Computed values

According to SCAN, Fe4BiP (P4mm) has a net magnetic moment μ of 0.00 μB per atom.

At the LDA level, Cr2SeTe (Amm2) (-1.5% biaxial strain in the (100) plane) shows a net magnetic moment μ of 0.00 μB per atom.

According to r2SCAN, NaMnOF3 (P2_1) has a net magnetic moment μ of 0.50 μB per atom.

According to PBE+U, hedenbergite (CaFeSi2O6) has a net magnetic moment μ of 0.40 μB per atom.